| compound | space group | theory | E<sub>form</sub> [eV atom⁻¹] | measured |
|---|---|---|---|---|
| InTaF<sub>6</sub> (indium tantalum fluoride) | #13 | r²SCAN | -3.14 | - |
| La<sub>2</sub>O<sub>3</sub> (lanthanum oxide) | #11 | r²SCAN | -3.59 | La2O3 (A-type hexagonal, P-3m1): formation enthalpy = -1790 kJ/mol (298 K) |